clean Cu(111), adsorbed product of the step W(CO)5* → W(CO)4* + CO* (earlier: W(CO)6 dissociates at its bond to CO), 1.14 nm⁻² coverage by r2SCAN on r2SCAN+rVV10 geometries (remark: the product may have lower forms) → work function with the adsorbate 5.81 eV
1 ML H(fcc)/Ru(0001), intact adsorbed GaCl3, 0.99 nm⁻² coverage by r2SCAN on r2SCAN+rVV10 geometries → work function with the adsorbate 6.34 eV